Simulation summary

With PBEsol, we obtain for the (11-20) CuPt-ordered In₀.₅Ga₀.₅Sb surface (film thickness 4.5 Å) an electron affinity of 3.8 eV.
With PBE, we obtain for Ba₂PbTi₃O₉ in P3m1, #156 an energy of formation of -2.8 eV per atom.
With r2SCAN, we obtain for the (001) surface of FeB-type YPt in Pnma (11.0 Å film) (remark: doubtful: the k-mesh, or the interpolation on it, may be too coarse) a density of states within about 0.2 eV of the Fermi level of 0.480 states/eV per atom.
Calculations on a thin film exposing the (010) face of ordered Ni₂Ge₀.₅Si₀.₅ (thickness t ≈ 10 Å (ordered-cell indices)) with LDA yield a density of states within about 0.2 eV of the Fermi level of 0.624 states/eV per atom.
With r2SCAN, we obtain for HfTi2 in C2/m (remark: doubtful: it includes the strain energy of another functional's geometry) an energy of formation of 0.0 eV per atom.
With MACE-MPA-0+D3(BJ) (machine-learned potential), we obtain for CdTl₂In₂As₄Se in R3m, #160 a volume of 29 Å³ per atom.
With optB88-vdW, we obtain for VAs in P6₃/mmc, #194 a volume of 16 Å³ per atom.
With r2SCAN, we obtain for phosphorus substituting for nitrogen (site 1 of 3) in Ti₈CN₇ in Cmmm, #65 (x_P = 14.3%) a density of states within about 0.4 eV of the Fermi level of 0.412 states/eV per atom.
With PBEsol, we obtain for a neutral aluminum-on-arsenic antisite defect in AlBNAs in Cm, #8 (-1.5% biaxial strain in the (10-10) plane of the ordered structure, 36-atom supercell) a mean outward shift of the defect site's first shell of neighbours of 0.080 Å and a largest shift of a host atom of 0.116 Å.
Calculations on a neutral missing selenium atom (site 7 of 7) in W₂Mo₂Se₇Te in Pm, #6 (24 atoms/cell) with HSE06@PBE yield a calculated widest gap near the Fermi level of 0.696 eV and a calculated gap between filled and empty levels of 0.696 eV.
Calculations on the (11-20) ordered In₀.₅Al₀.₅Sb surface in P3m1, #156 (film thickness 6.8 Å) with PBEsol yield an electron affinity of 4.5 eV.
With PBEsol, we obtain for germanium substituting for indium in ordered In₀.₅Al₀.₅N in I-42d, #122 (biaxially strained by +1.2% in the ordered crystal's own (001) plane, 1 out of 8) a lattice constant a of 4.756 Å, a lattice constant c of 9.001 Å, a mean distance from the doped site to its 4 nearest neighbours of 1.963 Å and a change in volume per atom of -0.698 %.